Computed values

formula  space group  theory  result
BiP3O9  C222_1, orthorhombic  r²SCAN  Bader partial charge averaged over Bi sites 2.27 e; Bader partial charge averaged over P sites 3.89 e; Bader partial charge averaged over O sites -1.55 e
AlB2-type UB2  -  r²SCAN  Bader partial charge averaged over U sites 1.18 e; Bader partial charge averaged over B sites -0.59 e
BaSn2S3  P21/m  r²SCAN+rVV10  Bader partial charge averaged over Ba sites 1.48 e; Bader partial charge averaged over Sn sites 0.96 e; Bader partial charge averaged over S sites -1.13 e
Mo2W4V  P-1, triclinic  r²SCAN  Bader partial charge averaged over V sites 0.78 e; Bader partial charge averaged over W sites -0.20 e; Bader partial charge averaged over Mo sites 0.01 e
ordered Ba2.5Ca0.5Mg2  P4/mmm, tetragonal  r²SCAN  Bader partial charge averaged over Ba sites 0.86 e; Bader partial charge averaged over Ca sites -0.42 e; Bader partial charge averaged over Mg sites -0.97 e
MgSnP  C2/m  r²SCAN+rVV10  Bader partial charge averaged over Mg sites 1.62 e; Bader partial charge averaged over Sn sites 0.24 e; Bader partial charge averaged over P sites -1.86 e
In6Ca5  Immm, orthorhombic  r²SCAN  Bader partial charge averaged over Ca sites 1.29 e; Bader partial charge averaged over In sites -1.07 e
Zn2Rh3Ti  Cmmm, orthorhombic  r²SCAN  Bader partial charge averaged over Ti sites 1.56 e; Bader partial charge averaged over Rh sites -0.77 e; Bader partial charge averaged over Zn sites 0.38 e
MoTiMgO6  P4_2nm, tetragonal  r²SCAN  Bader partial charge averaged over Mg sites 1.77 e; Bader partial charge averaged over Ti sites 2.38 e; Bader partial charge averaged over Mo sites 2.92 e; Bader partial charge averaged over O sites -1.18 e
PdBa2F6  Cmce, orthorhombic  r²SCAN  Bader partial charge averaged over Ba sites 1.74 e; Bader partial charge averaged over Pd sites 1.13 e; Bader partial charge averaged over F sites -0.77 e
NbBi2  I4/mcm  r²SCAN+rVV10  Bader partial charge averaged over Nb sites 0.69 e; Bader partial charge averaged over Bi sites -0.35 e
Cs2InI5  I4mm  r²SCAN+rVV10  Bader partial charge averaged over Cs sites 0.85 e; Bader partial charge averaged over In sites 1.17 e; Bader partial charge averaged over I sites -0.57 e
Cr3GaZn2Se8  R-3m, rhombohedral  r²SCAN  Bader partial charge averaged over Zn sites 0.84 e; Bader partial charge averaged over Ga sites 1.17 e; Bader partial charge averaged over Cr sites 1.29 e; Bader partial charge averaged over Se sites -0.84 e
spinel CdLu2Se4  -  r²SCAN+rVV10  Bader partial charge averaged over Lu sites 1.93 e; Bader partial charge averaged over Cd sites 0.89 e; Bader partial charge averaged over Se sites -1.19 e
AgK3F7  Cm, monoclinic  r²SCAN  Bader partial charge averaged over K sites 0.90 e; Bader partial charge averaged over Ag sites 1.77 e; Bader partial charge averaged over F sites -0.64 e
CaTl2O4  Cmcm, orthorhombic  r²SCAN  Bader partial charge averaged over Tl sites 1.54 e; Bader partial charge averaged over Ca sites 1.61 e; Bader partial charge averaged over O sites -1.17 e
AgRh2Y4  R-3m, rhombohedral  r²SCAN  Bader partial charge averaged over Y sites 1.52 e; Bader partial charge averaged over Rh sites -2.41 e; Bader partial charge averaged over Ag sites -1.26 e
Zn3GaRhO6  R3m  r²SCAN  Bader partial charge averaged over Zn sites 1.30 e; Bader partial charge averaged over Ga sites 1.99 e; Bader partial charge averaged over Rh sites 1.35 e; Bader partial charge averaged over O sites -1.21 e
Cu3KP3O8F6  C2/c, monoclinic  r²SCAN+U  Bader partial charge averaged over K sites 0.92 e; Bader partial charge averaged over Cu sites 1.40 e; Bader partial charge averaged over P sites 3.90 e; Bader partial charge averaged over O sites -1.49 e; Bader partial charge averaged over F sites -0.81 e
Ag2GeP2  I-42d, tetragonal  r²SCAN  Bader partial charge averaged over Ag sites 0.21 e; Bader partial charge averaged over Ge sites 0.79 e; Bader partial charge averaged over P sites -0.61 e
Np3GdK4O12  C2/m, monoclinic  r²SCAN+U  Bader partial charge averaged over K sites 0.86 e; Bader partial charge averaged over Gd sites 2.19 e; Bader partial charge averaged over Np sites 2.79 e; Bader partial charge averaged over O sites -1.17 e
La3Pd2Al9  Immm  r²SCAN  Bader partial charge averaged over La sites 1.30 e; Bader partial charge averaged over Pd sites -2.01 e; Bader partial charge averaged over Al sites 0.01 e
Ir6WV  P-6m2, hexagonal  r²SCAN  Bader partial charge averaged over V sites 1.40 e; Bader partial charge averaged over W sites 1.35 e; Bader partial charge averaged over Ir sites -0.46 e
Ge3As2Te6  R-3m  r²SCAN+rVV10  Bader partial charge averaged over Ge sites 0.42 e; Bader partial charge averaged over As sites 0.19 e; Bader partial charge averaged over Te sites -0.27 e
CrMg6O8  Fm-3m, cubic  r²SCAN+U  Bader partial charge averaged over Mg sites 1.75 e; Bader partial charge averaged over Cr sites 2.04 e; Bader partial charge averaged over O sites -1.57 e
Ni(NO3)2·6H2O  P-1  r²SCAN+U+rVV10  Bader partial charge averaged over N sites 0.90 e; Bader partial charge averaged over H sites 0.64 e; Bader partial charge averaged over Ni sites 1.41 e; Bader partial charge averaged over O sites -0.91 e
ScHfFeRu  F-43m  r²SCAN  Bader partial charge averaged over Sc sites 1.47 e; Bader partial charge averaged over Hf sites 1.33 e; Bader partial charge averaged over Fe sites -0.96 e; Bader partial charge averaged over Ru sites -1.84 e
HfPu2Rb3Te6  C2/m, monoclinic  r²SCAN+rVV10  Bader partial charge averaged over Rb sites 0.77 e; Bader partial charge averaged over Pu sites 1.51 e; Bader partial charge averaged over Hf sites 1.88 e; Bader partial charge averaged over Te sites -1.20 e
V3B2  P4/mbm  r²SCAN  Bader partial charge averaged over V sites 0.88 e; Bader partial charge averaged over B sites -1.32 e
Rh3Co2  C2/m, monoclinic  r²SCAN  Bader partial charge averaged over Co sites 0.33 e; Bader partial charge averaged over Rh sites -0.22 e
TaGaCl6  R-3, rhombohedral  r²SCAN+rVV10  Bader partial charge averaged over Ga sites 0.82 e; Bader partial charge averaged over Ta sites 2.60 e; Bader partial charge averaged over Cl sites -0.57 e
NiSc2Si  Amm2, orthorhombic  r²SCAN  Bader partial charge averaged over Sc sites 1.52 e; Bader partial charge averaged over Ni sites -1.50 e; Bader partial charge averaged over Si sites -1.55 e